TaBr₅ on Al-terminated Al₃Ta(110) by detailed balance with unit sticking on r²SCAN+rVV10//rev-vdW-DF2 (remark: the same calculation in rev-vdW-DF2 missed its lab check on binding energies) -> log10 of the thermal desorption rate constant k_des in s⁻¹ at 200 °C -9.8, log10 of the thermal desorption rate constant k_des in s⁻¹ at 300 °C -5.1, log10 of the thermal desorption rate constant k_des in s⁻¹ at 400 °C -1.8
α-SnO (P4/nmm), Pd on Sn's site by HSE06 (remark: this charge state isn't settled) -> Pd–O nearest-neighbour bond length for charge -2 2.37 Å, Pd off-site displacement, q = -2 1.52 Å
Σ17 (223)[1-10] symmetric tilt grain boundary in rock-salt TiN by r²SCAN + Landauer transport (remark: this method missed its lab check on pure metals' clean boundaries; may not be converged) -> RA product 1.13 fΩ m², ⟨R⟩, average electron reflection probability 59.7 %, area-normalized Landauer conductance 0.5280 ×10¹⁵ S/m²
gas-phase oxidative addition Rh(hfac)(CO)2 + SiH4 → RhH(SiH3)(hfac)(CO)2, hfac: hexafluoroacetylacetonate by transition-state theory with Eckart tunneling on ωB97M-V//ωB97X-D3(BJ) (remark: this method missed its lab check on rates; may be far slower at low pressure) -> log10 k_HPL at 100 °C (k in cm³/molecule/s) -20.2, log10 k_HPL at 200 °C (k in cm³/molecule/s) -18.7, log10 k_HPL at 300 °C (k in cm³/molecule/s) -17.7, log10 k_HPL at 400 °C (k in cm³/molecule/s) -16.9
ZnInGaO₄ (R3m), vanadium-for-gallium substitution, ordered model, charge +2, no free-carrier scattering, 1e20 defects/cm³ by PBEsol (partly with r²SCAN force constants) + T-matrix and Boltzmann transport (remark: the same calculation in r2SCAN missed its lab check on dopants that give free carriers; the defect's scattering is probably a little low; the real, disordered material conducts heat much less well) -> average phonon-defect relaxation rate 1/τ at 0.5 THz, force-constant change only 0.013 ns⁻¹, average phonon-defect relaxation rate 1/τ at 1 THz, force-constant change only 0.17 ns⁻¹, average phonon-defect relaxation rate 1/τ at 1.5 THz, force-constant change only 0.76 ns⁻¹, average phonon-defect relaxation rate 1/τ at 2 THz, force-constant change only 2.9 ns⁻¹, average phonon-defect relaxation rate 1/τ at 3 THz, force-constant change only 27 ns⁻¹, average phonon-defect relaxation rate 1/τ at 4 THz, force-constant change only 53 ns⁻¹
amorphous In-Ga-Zn oxide (In:Ga:Zn = 5:1:3), O atom (bonded to 3 In and 1 Zn; 3.58 Å from the defect) at interstitial H (charge +1; as a hydroxyl; nearest metals Zn at 2.2 Å, Ga at 2.5 Å, In at 2.7 Å, In at 2.7 Å and In at 2.7 Å) by HSE06 on r²SCAN geometries (remark: such values missed their lab check; a learned potential made the glass; the structure isn't a minimum in HSE06) -> electric quadrupole coupling constant C_Q of the O-17 nucleus -2.68 MHz
CuAl2 (I4/mcm), (112) surface, outer planes as cut: Al/Al/Al2Cu2/Al at depths of 0.0/0.8/1.4/2.1 Å, axes: 6.0 × 6.0 × 4.9 Å by rev-vdW-DF2 (remark: not checked against measurements) -> work function Φ 4.30 eV
scission of surface-bound Ni(PF₃)₄ into surface-bound Ni(PF₃)₃ and PF₃ on the Ni/Si termination of NiSi(111) by rev-vdW-DF2 -> Ni-P bond length in the transition state (breaking bond) 2.29 Å, rigid-slab imaginary frequency at the first-order saddle point, given as a positive number 39 cm⁻¹, transition-state net Bader charge of the adsorbate -0.22 e, ZPE correction to the forward barrier -0.03 eV
one tin atom on free-standing monolayer 1H-WS₂ with a vacancy of one tungsten and three of its sulfur neighbours (cut from the upper face) by HSE06+rVV10 on r²SCAN+rVV10 geometries (remark: not checked against measurements; leaving the opening costs more) -> penetration barrier from above, relative to the landing site 0.52 eV, ΔE‡ for upward passage through the sheet, relative to the landing site on the lower face 0.73 eV
clean W(110), reaction Hf(MeCp)2Me2 → C14H19Hf* + H* (by C-H scission; Hf(MeCp)2Me2 = dimethylbis(methylcyclopentadienyl)hafnium) at a full inhibitor layer of aniline (bound by aniline → C6H6N* + ½ H2; 2.0 per nm²), less one molecule per cell,, 1.48 nm² cell by rev-vdW-DF2//r²SCAN+rVV10 (remark: not checked against measurements; an unconfirmed saddle) -> energy of the transition state with respect to the separated reactants -0.71 eV, activation barrier relative to the adsorbed state 0.26 eV, inhibitor-induced shift in transition-state energy (inhibited minus uninhibited surface, each at its best site) 1.35 eV
beta-Si₃N₄, P_Si–C_Si pair, charge -3, C1 symmetry, local vibrational mode: the 2nd highest of 5 found about its light atoms, in a phonon gap by r2SCAN (remark: the defect has a further local mode, which wasn't calculated; further local modes may be missing) -> modal KE fraction (N neighbour, 1.71 Å from defect P) 0.13, proportion of the vibrational mode's kinetic energy localised on the carbon of the defect 0.10, fractional contribution to the mode kinetic energy from a N atom in the neighbourhood of the defect 0.05, modal KE fraction (N neighbour, 1.54 Å from defect C) 0.04, fractional contribution of a nearby silicon atom to the kinetic energy of the mode (greater of 2 such contributions) 0.03, fractional contribution of a nearby silicon atom to the kinetic energy of the mode (lesser of 2 such contributions) 0.02
amorphous In-Ga-Zn oxide (In:Ga:Zn = 2:2:1), In atom (with a share of the trapped electrons; neighbours O at 2.30, 2.31, 2.53 and 2.61 Å; nearest metal In at 2.99 Å; 3.05 Å from the defect) at interstitial H (charge -1; as a hydroxyl; nearest metals Ga at 2.4 Å, In at 2.4 Å, Zn at 2.5 Å, Zn at 2.7 Å and In at 3.1 Å) by r2SCAN (remark: not checked against measurements; a learned potential made the glass; metals trap two of the electrons, and in HSE06 such forms are almost never as stable as charge +1; includes a lasting rearrangement of the glass; without the cell's charged background, about 0.2 eV higher per unit of positive charge; with the core hole its sign may differ) -> initial-state chemical shift of the In 1s binding energy from its mean in the defect-free film 0.67 eV, In 1s binding energy shift in the initial-state approximation, relative to the same atom without the defect 0.48 eV